Calculated properties

GGA-PBE predicts that SrRh2P2 (I4/mmm) (on the lattice of BaRh2P2) has a mean nearest-neighbour distance of 2.575 Å and a mean distance between the strontium site and the 20 closest atoms of 3.640 Å.
MACE-MPA-0 (machine-learned potential) predicts that TiCo2Al3 (P-3m1) has a volume of 14 A^3/atom.
PBE+D3(BJ) gives Ga2InAlS6 (R3, #146) (sheared by +5.4% between the [0001] and [1-100] axes) a conduction-band effective mass of 0.12 m0.
Experimentally, KF (Fm-3m) has a band gap of 10.9 eV. HSE06@PBE predicts that rock-salt KF has a computed VBM–CBM gap of 8.4 eV.
rev-vdW-DF2 gives BiNaSe2 (Fd-3m, #227) (remark: doubtful: it includes the strain energy of another functional's geometry) a ΔH_f of -0.7 eV atom⁻¹.
MACE-MPA-0+D3(BJ) (machine-learned potential) predicts that GaInCu2O4 (P2/m, #10) (remark: without LO-TO splitting) has a highest optical phonon frequency at Γ of 646 cm^-1.
MACE-MPA-0 (machine-learned potential) gives CdMgAg4La2 (P4/mmm, #123) (remark: without LO-TO splitting) a highest optical phonon frequency at Γ of 154 cm^-1.
WC gives AlGaBP3 (P3m1, #156) a harmonic average of the effective mass of holes over crystal directions of 0.273 m0.